crystal  space group  system  theory  relative energy vs. Cm ordering [meV/atom]
ordered NbAs0.75P0.25  P1  P1 order with 44% unlike pairs  DFT-PBEsol  2.375